{"compound": "the gas-phase protolysis Ti(N(CH3)2)2Cl2 + HCOOH → Ti(N(CH3)2)(HCOO)Cl2 + HN(CH3)2", "method": "ωB97X-D3(BJ)", "reacting Ti-N bond length in reactant 1 [Å]": 1.84, "Mayer's bond order for the reacting titanium-nitrogen bond in the first-listed reactant": 1.15, "Hirshfeld partial charge on the Ti atom of the first reactant [e]": 0.45, "R_H–O (reacting bond in reactant 2) [Å]": 0.97, "H–O Mayer bond order in the second reactant (reacting bond)": 0.95}